When Ba2CdBiAs [Cmc21] is calculated with r2SCAN, the mean As–neighbor distance (2 nearest neighbors) is 2.806 Å. We ran PBEsol on Sr4Sn4As3P [Cm] and found that its mean As–neighbor distance (2 nearest neighbors) is 2.507 Å and its mean P–neighbor distance (2 nearest neighbors) is 2.407 Å.